First-principles data

When Sn replacing Ga near the interface of an amorphous HfO2 layer on amorphous InGaZnO4 (d_int = 6.2 Å (in a-InGaZnO4, from interface #1)) is calculated with HSE06 (remark: one site in one model; shallow levels aren't counted), the stable charge q between the valence and conduction band edges of a-InGaZnO4 is 1 e.
We ran HSE06 on an O vacancy with 2 added F near the a-SiO2/a-InGaZnO4 interface (model 2) (d_int = 0.5 Å (in a-InGaZnO4, from interface #1)) (remark: one site in one model; shallow levels aren't counted) and found that its stable charge q between the valence and conduction band edges of a-InGaZnO4 is 0.00 e.
When Ti replacing Ga, plus added H, near the interface of an amorphous Al2O3 layer on amorphous InGaZnO4 (d_int = 2.2 Å (in a-InGaZnO4, from interface #1)) is calculated with HSE06 (remark: one site in one model; shallow levels aren't counted), the stable charge q between the valence and conduction band edges of a-InGaZnO4 is 2 e.